Calculated properties

[r2SCAN] Rh3Ru2OsBa3P6 in F222, No. 22: formation energy from the elements = -1.09 eV atom⁻¹
[LDA] InZr2N MAX phase, Sn-on-In substitution (Sn_In), 1 in 8: electronic density of states near the Fermi level (within about 0.4 eV) = 0.406 states/eV per atom